Calculated properties

amorphous SiO2 with 4.1 OH per nm², etch step (*O)3Si(OH) + HBr(g) → (*O)3SiBr + H2O(g) (HBr replacing OH), at a site where one Si atom starts bonded to O at 1.59, O at 1.61, O at 1.64, O at 1.65 Å, 1.45 nm² cell by transition-state theory on RPBE//r²SCAN+rVV10 (remark: r2SCAN+rVV10 missed its lab check on barriers; a lower path may exist; one patch of a glass that a learned potential made; one site of one small amorphous model; the surface is metastable, as it has a lower form) → log10 of the reaction rate per free site (s⁻¹) from the gas at 1 Torr and 25 °C -21.9, log10 of the reaction rate per free site (s⁻¹) from the gas at 1 Torr and 250 °C -11.3, log10 of the reaction rate per free site (s⁻¹) from the gas at 1 Torr and 600 °C -5.6
amorphous oxide with a metal composition of In:Ga:Zn = 1:1:4, O atom (bonded to 2 In and 2 Zn; 3.20 Å from the defect) at interstitial H (charge -1; as H on metal; nearest metals Zn at 1.6 Å, Zn at 1.9 Å, Zn at 2.6 Å, Zn at 2.8 Å and Zn at 2.9 Å) by HSE06 on r²SCAN geometries (remark: such values missed their lab check; a learned potential made the glass; usually not the lowest form at this charge; includes a lasting rearrangement of the glass) → ¹⁷O quadrupolar coupling constant C_Q 1.97 MHz
Pt7Zn12 (Pbam) by r²SCAN+rVV10//rev-vdW-DF2 (remark: not checked against measurements) → harmonic formation enthalpy at 298 K -0.531 eV/atom
wurtzite AlN with Li on 4.17% of the cation sites and Ta on 4.17% of the cation sites, stress-free, one quasi-random Al44Li2Ta2N48 cell by r²SCAN+rVV10 → CN_eff(N) 3.9, average bond distance of N to its bonded neighbors 1.896 Å
the gas-phase dissociative electron attachment e⁻ + MoOCl(NMe2) → MoOCl + NMe2⁻ by ωB97M-V//ωB97X-D3(BJ) (remark: not checked against measurements; a ground state's spin is unsure) → thermochemical threshold E_th(0 K) 2.84 eV
gas-phase dissociative electron attachment e⁻ + ZrF3(NMe2) → ZrF3⁻ + NMe2 by B2GP-PLYP-D3(BJ)//ωB97X-D3(BJ) (remark: not checked against measurements) → thermochemical threshold E_th(0 K) 2.95 eV
gallium mononitride (GaN), N vacancy, charge +2, spin 1/2, about C3v symmetry, nucleus: Ga with 4 N at 1.93 to 2.00 Å, 5.3 Å from the atom with the most spin, mean of 3 alike by DD-PBE0 on HSE06 geometries (remark: this charge is never the stable one; rough, as it's sensitive to the k-mesh; the isotropic part lacks core polarization) → isotropic hyperfine parameter a(⁶⁹Ga) 19.2 MHz, axial hyperfine coupling constant b of ⁶⁹Ga (with A∥ = a + 2b) 1.24 MHz
gas-phase reaction Fe(tfac)2 → Fe(tfac) + tfac, tfac: trifluoroacetylacetonato by a collision-limit estimate on PBE0-D3(BJ) (remark: not checked against measurements; a ground state's spin is unsure) → upper-limit estimate of log10(k_∞ / s⁻¹) at T = 200 °C -34.4, upper-limit estimate of log10(k_∞ / s⁻¹) at T = 300 °C -24.8, upper-limit estimate of log10(k_∞ / s⁻¹) at T = 400 °C -18.0